{"compound": "Au-Sn-Bi compound AuSnBi", "space_group": "P3m1, no. 156", "system": "(11-20) facet, 8.4 Å thick layer", "method": "DFT-PBEsol", "N(E) within ~0.2 eV of E_F [states/eV per atom]": 0.599}
{"compound": "MgYAuAg", "system": "(110) film, about 7 Å thick, with Cu for the outermost Ag", "method": "hybrid DFT (HSE06)", "N(E) within ~0.2 eV of E_F [states/eV per atom]": 0.466}
{"compound": "Nb-Au compound Nb8Au", "space_group": "I4/mmm, no. 139", "system": "(100) facet, 4.8 Å thick layer", "method": "DFT (r2SCAN)", "N(E) within ~0.2 eV of E_F [states/eV per atom]": 0.804}
{"compound": "Ti-Ta-W-Mo compound TiTa2W2Mo4", "space_group": "C2/m, no. 12", "system": "(001) facet, 13.4 Å thick layer", "method": "DFT (r2SCAN)", "N(E) within ~0.2 eV of E_F [states/eV per atom]": 0.641}
{"compound": "Al2CNTa4", "space_group": "P-3m1, no. 164", "system": "(11-20) facet, 7.5 Å thick layer", "method": "DFT (r2SCAN)", "N(E) within ~0.2 eV of E_F [states/eV per atom]": 0.555}
{"compound": "Ti3Co2Cu", "space_group": "P-3m1", "system": "(10-10) surface, 14.5 Å film", "method": "DFT-PBEsol", "N(E) within ~0.2 eV of E_F [states/eV per atom]": 1.103, "spin polarization near E_F [%]": 0.55, "maximum atom-resolved spin moment [Bohr magnetons]": 0.070}
{"compound": "CsCo2P2 (cesium cobalt phosphide)", "space_group": "I4/mmm, no. 139", "method": "DFT-PBEsol", "N(E) within ~0.2 eV of E_F [states/eV per atom]": 0.436, "G_Hill [GPa]": 45.82, "Hill-averaged Young's modulus [GPa]": 110.3, "c11 [GPa]": 143.5, "c12 [GPa]": 42.43, "c13 [GPa]": 29.54}
{"compound": "SnTiNb2S8 (tin titanium niobium sulfide)", "space_group": "C2, no. 5", "system": "atomically thin sheet, 1 layer thick", "method": "r2SCAN+D3(BJ)", "N(E) within ~0.2 eV of E_F [states/eV per atom]": 0.408}